## reaction N2H4* → 2 NH2* on Ru(0001) precovered with 1.3 dmpd per nm², 1.59 nm² cell, dmpd: 2,4-dimethylpentadienyl
RPBE//rev-vdW-DF2 results
remark: any barrier to entering the layer is left out
transition-state energy relative to the gas-phase reactant: -0.17 eV